According to rev-vdW-DF2, Ni(CH2CHCH) adspecies on the Al termination of NiAl(100) has a nearest-neighbour Ni_ads–Al_surf distance of 2.34 Å, a shortest Ni_ads–Ni_surf distance of 2.66 Å, a nearest-neighbour C_ads–Al_surf distance of 2.01 Å, a longest Ni-C bond length in the adsorbate of 2.12 Å, a longest C-H bond length in the adsorbate of 1.11 Å and a max. C-C bond length (adsorbate) of 1.47 Å.
According to r²SCAN+rVV10 with HSE06 band edges, a chromium atom occupying an antimony lattice site in stibnite (Sb2S3) (at the 4c position, 5 × S at ⟨d⟩ = 2.70 Å) (remark: this method missed its lab check on levels) has a ZPL for capture of a valence-band hole (initial charge state -1) of 1.38 eV, a relaxation energy E_rel (hole capture, initial charge -1) of 0.51 eV, an average vibrational quantum for hole capture by a center of charge -1 of 28 meV, a lower limit on the Huang–Rhys factor for hole capture by a center of charge -1 of 18.2, a classical barrier height Eb for nonradiative h⁺ capture at q = -1 of 0.37 eV and a free-to-bound emission linewidth at room temperature (hole capture in charge state -1) of 0.40 eV.
According to rev-vdW-DF2, CH2N(CH)CH2CH2N* dissociation to CHN(CH)CH2CH2N* + H* on the CoSi2(110) surface exposing both Co and Si (remark: this method missed its lab check) has a forward barrier Ea,fwd, referenced to the adsorbed reactant of 0.53 eV.
At the r²SCAN+rVV10//rev-vdW-DF2 level, CH2CH on the Al/Cu-terminated (101) facet of the θ phase of CuAl2 (remark: the same calculation in rev-vdW-DF2 missed its lab check) shows a formation energy relative to CH4(g) and H2(g) of 2.12 eV.
At the r²SCAN+rVV10//rev-vdW-DF2 level, the reaction Rh(EtCp)(cod)* + H* → Rh(cod)* + EtCpH* on Rh(100) (EtCpH: 1-ethylcyclopentadiene, cod: 1,5-cyclooctadiene) (remark: this method puts whole depositions too far uphill; an adsorbed state has a lower form, perhaps behind a barrier) shows a ΔE of reaction with adsorbates at infinite separation of -1.89 eV.
At the r²SCAN on r²SCAN+rVV10 geometries level, a C atom (in a molecule with no bond to the surface; bonded to 3 H and Pt; one of 3 alike) of intact adsorbed Pt(MeCp)Me3 on hydroxylated (0001) surface of α-Al2O3 with a bridging OH density of 15.3 nm⁻² (θ = 0.73 nm⁻²) shows an initial-state Bader charge of C (no core hole) of -0.11 e, a C Bader charge (core-hole state, incl. hole charge) of -1.01 e, an increase in the adsorbate's Bader electron population with the core hole (an overestimate of the charge transfer) of 0.05 and a peak-to-peak variation of the initial-state carbon 1s shift among like atoms of 0.12 eV.
According to r²SCAN on r²SCAN+rVV10 geometries, an O atom (in C5O5W; bonded to C; one of 5 alike) of the adsorbed product of the step W(CO)6 → W(CO)5* + CO* on adsorbate-free Cu(111) (θ = 1.14 nm⁻²) (remark: the product may have lower forms) has an initial-state Bader charge of O (no core hole) of -1.15 e, an O Bader charge (core-hole state, incl. hole charge) of -0.74 e, an increase in the adsorbate's Bader electron population with the core hole (an overestimate of the charge transfer) of 0.79 and a peak-to-peak variation of the initial-state oxygen 1s shift among like atoms of 0.12 eV.
According to r2SCAN, (10-10) cleavage of MoP in P-6m2, hexagonal (structure type: WC) (remark: this method missed its lab check; r2SCAN probably overstates the clean faces' magnetism; leaves out plastic flow and lattice trapping) has an ideally brittle (Griffith) mode I toughness, minimised over crack front orientation of 1.15 MPa m^0.5 and an ideally brittle (Griffith) mode I toughness, maximised over crack front orientation of 1.23 MPa m^0.5.